First-principles data

beta-H$_3$KSi was studied in r2SCAN, where its nearest neighbours (Si–H) equals 1.53 Å and its nearest neighbours (K–H) equals 2.76 Å. Within r2SCAN, trigonal AcAlPuO$_6$ (actinium aluminum plutonium oxide) (P312) is found to have a net magnetic moment of 0.22 μB per atom. tetragonal CuMg$_{30}$CrO$_{32}$ (copper magnesium chromium oxide) (P4/mmm) was studied in r²SCAN+U, where its net magnetic moment equals 0.05 μB per atom. BaHfSe3 (P63/mmc) was studied in r²SCAN+rVV10, where its volume equals 28.0 Å³ per atom.